Crystal	Functional	Remark	Result
WSi$_2$N$_4$ monolayer supported on Ti$_3$C$_2$Cl$_2$	r2SCAN+rVV10	-	unrelaxed work of separation 0.292 J/m²; spacing 3.262 Å; work function of the contact 4.749 eV; change of vacuum level on adding the sheet -0.018 eV
Al$_{0.5625}$Ga$_{0.4375}$As$_{0.6875}$P$_{0.3125}$/AlAsP (P fraction 0.25) heterojunction on GaAs$_{0.375}$P$_{0.625}$(001)	HSE06 + spin-orbit coupling	-	electron barrier from the first layer into the second -0.252 eV; hole barrier from the first layer into the second 0.221 eV; calculated first layer's gap 1.865 eV; calculated second layer's gap 1.834 eV
monoclinic AlGa$_3$N$_4$(010) [wurtzite (11-20)] covered by orthorhombic YGe(001)	r2SCAN+rVV10 with HSE06 band edges	this method failed a lab check: a barrier's change between two metals on one substrate	electron barrier 1.38 eV; hole barrier 2.35 eV
Pm-3m NbIr3(110) on Ia-3 Gd2O3(110)	r2SCAN+rVV10	this method failed a lab check: work of separation	work of separation 2.63 J/m²